First-principles data

Calculations on N2RuVZr (R3m) (in the RuZrNbN2 lattice) with DFT (PBEsol) yield a net magnetization of 0.22 μB per atom.
With r²SCAN+rVV10, we obtain for GaBN2 (P-6m2) a V/N of 12.2 Å³/atom.
With DFT (PBEsol), we obtain for Ag3Ba2Sn3SrY3 (Imm2) ((100) biaxial strain, ε = +1%) a V/N of 28.5 Å³/atom.
With PET-OMat-S (machine-learned potential), we obtain for Pd2AuIn (P42/mmc) a C11 of 126.6 GPa, a C12 of 141.1 GPa, a C13 of 121.6 GPa, a C33 of 158.9 GPa and a C44 of 60.41 GPa.
With SevenNet-l3i5 (machine-learned potential), we obtain for CaTiS3 (Pm-3m) an enthalpy of formation of -1.35 eV per atom.
Calculations on AsBa4S3 (Pm-3m) ((111) biaxial strain, ε = +2.4%) with DFT (r2SCAN) yield a lattice parameter a of 6.540 Å, a crystal density of 4.282 g/cm^3, a mean NN distance of 3.270 Å, a shortest bond length from Ba to its first coordination sphere of 3.270 Å, a distance from barium to the furthest atom in its first coordination sphere of 3.270 Å and a (111) out-of-plane strain of -2.338 %.
Calculations on GeSi2Sn (Pmm2) ((001) biaxial strain, ε = +1.5%) with DFT (PBEsol) yield a lowest Γ-point phonon frequency excluding acoustic modes (imaginary reported as negative) of 75.01 1/cm.
With GW (G0W0 from HSE06), we obtain for B2LiNaP4Rb4 (Cm) a strong-absorption onset (α = 10 μm⁻¹) of 3.500 eV, a reflectance (589 nm) of 14.72 %, a n(589 nm) of 2.245, an imaginary part of the refractive index at 589 nm of 0.000, a n(193 nm) of 1.859 and an imaginary part of the refractive index at 193 nm of 1.094.